When a neutral P atom on N's site in H-covered GaN(0001) (H on three top atoms in four, 1.05 nm² cell) is calculated with RPBE//r²SCAN+rVV10 (remark: r2SCAN+rVV10 missed its lab check), the segregation energy from the sixth atomic layer to the second atomic layer (negative if favourable) is -1.02 eV. We ran rev-vdW-DF2 on the reaction Si3H8* → SiH3SiH2* + SiH3* on Ni-terminated δ-Ni2Si(100) (axes b < a < c) precovered with 5.7 Cl per nm² (surface cell area 1.05 nm²) (remark: this method missed its lab check on clean surfaces' barriers; only an estimate, as no saddle converged) and found that its energy of the transition state relative to the gas-phase reactant is -0.78 eV. When dissolved Cr in Zr (P63/mmc) is calculated with RPBE on r²SCAN geometries (remark: the same calculation in r2SCAN missed its lab check), the equilibrium activation energy of diffusion as an interstitial, from its most stable site is 1.23 eV. We ran DFT-HSE06 on the Pd_Si defect in beta-trisilicon tetranitride (charge -2, spin 1, about Cs symmetry, nucleus: N with 2 Si at 1.62 to 1.64 Å and 1 Pd at 2.03 Å, 2.03 Å from the atom with the most spin, mean of 2 alike) and found that its isotropic ¹⁴N hyperfine coupling a is 4.47 MHz, its axial ¹⁴N hyperfine coupling b (A∥ = a + 2b) is 1.60 MHz, its quadrupole coupling eQVzz/h of ¹⁴N is -1.34 MHz, its field-gradient asymmetry η is 0.40, its net spin on the atom (in its Voronoi cell) is 0.099 electrons and its net s spin on the atom (in its PAW sphere) is 0.004 electrons. When the etch step (*Ge)(*GeH)2GeH + NH3(g) → (*GeH)2GeH(NH2) + *GeH (NH3 breaking the Ge-Ge back bond) on H-covered Ge(110) with one adatom bound to each topmost Ge (1.36 nm² surface cell) is calculated with r²SCAN+rVV10, the length of the new Ge-N bond in the product is 1.86 Å and the length of the new Ge-H bond in the product is 1.53 Å. We ran optB88-vdW//rev-vdW-DF2 on SiHI2 on Co/Si-terminated CoSi(100) in the presence of preadsorbed iodine (5.1 × 10¹⁴ atoms/cm²) (surface cell area 1.17 nm²) (remark: the same calculation in rev-vdW-DF2 missed its lab check on clean surfaces; the layer rearranges into a higher form than its reference, and a lower one may exist; the search may have missed a lower arrangement of the layer) and found that its formation energy (against HI(g), SiH4(g) and H2(g)) is -1.42 eV and its change in adsorption energy from the clean surface (positive if weaker) is 2.24 eV. We ran ωB97X-D3(BJ) on gaseous Sc(tBu)Cl2⁺ (doublet, rearranged, cation of: (tert-butyl)dichloroscandium) and found that its shortest Sc-C distance is 2.321 Å and its shortest Sc-Cl distance is 2.225 Å. We ran PBE0-D3(BJ)//ωB97X-D3(BJ) on gaseous Fe(OAc)3⁺ (triplet, cation of: tris(acetato)iron) (remark: the quintet is spin-contaminated, so the true gap may differ much) and found that its electronic energy of the quintet relative to the triplet is 0.49 eV.